Q: What does LDA give for tetragonal Ti2TaBi intermetallic [P4/mmm]?
A: The formation energy is -0.17 eV per atom.

Task: estimate the BEEF-vdW result for cubic Pt2CuLi intermetallic [Fm-3m].
Answer: lowest zone-center optical phonon frequency (negative if imaginary) 107.6 cm^-1

Task: estimate the r2SCAN+D3(BJ)-ATM result for trigonal ZrGe2O6 [P-31m].
Answer: lowest zone-center optical phonon frequency (negative if imaginary) 182.3 cm^-1, mean high-frequency relative permittivity 4.266, isotropically averaged refractive index n(λ → ∞) 2.066 and ne − no 0.003

Q: What does PBEsol+DMFT give for hexagonal molybdenum vanadium selenide MoVSe4 [P-6m2]?
A: The largest lasting magnetic moment of any d shell in the paramagnetic regime is 0.598 Bohr magnetons, the largest instantaneous d-shell moment m_inst is 1.871 Bohr magnetons and the m*/m_band is 1.640.

Q: What does r2SCAN+SOC give for monoclinic ordered Y2Hf0.5Zr0.5N3 [C2/m] (biaxially strained by -2.4% in the (001) plane)?
A: The D(E) averaged from about 0.4 eV below to about 0.4 eV above EF is 0.182 states/eV per atom, the strain energy Es is 22.43 meV atom⁻¹ and the mean in-plane stress σ∥ (positive = tensile) is -11.47 GPa.

Q: What does r2SCAN give for tetragonal Ag2RaSiS4 [I-42m]?
A: The lowest zone-center optical phonon frequency (negative if imaginary) is 17.68 cm^-1, the mean high-frequency relative permittivity is 5.551, the isotropically averaged refractive index n(λ → ∞) is 2.356 and the ne − no is -0.168.

Task: estimate the HISS result for ZrTe [P4/nmm].
Answer: theoretical band-gap energy 0.00 eV

Q: What does r2SCAN+D4 give for orthorhombic B5N2P2As [Imm2]?
A: The lowest zone-center optical phonon frequency (negative if imaginary) is 160.2 cm^-1.